DFT results

At the HSE06+D3 level, Hg2ZnTe3 (Cc) shows a theoretical direct band gap of 0.77 eV, a theoretical energy gap including spin-orbit interaction of 0.48 eV, a volumetric mass density of 7.51 g/cm3 and a ΔE vs. competing phases of 3 meV/atom.